Computed values

amorphous InGaZnO4 of low density (5.24 g/cm³), O atom (neighbours Ga at 1.82 Å (which has 4 O), Zn at 1.92 Å (4 O), Zn at 1.98 Å (3 O); 2.96 Å from the defect) at interstitial H (charge -1; as H on metal; nearest metals Zn at 1.6 Å, Zn at 1.7 Å, Ga at 2.7 Å, Zn at 3.1 Å and In at 3.1 Å) by HSE06 on r2SCAN geometries (remark: such values missed their lab check; a learned potential made the glass; usually not the lowest form at this charge) -> ¹⁷O quadrupolar coupling constant C_Q 3.85 MHz, η (EFG) 0.69